Simulation summary

DFT (r2SCAN) predicts that KGd2AgS4 in Cmcm has a mean spins with what they induce (Gd) of 7 μB.

r2SCAN+U gives the sodium strontium molybdenum oxide Na3Sr2MoO6 in C2/m, no. 12 a mean spins with what they induce (Mo) of 1 μB.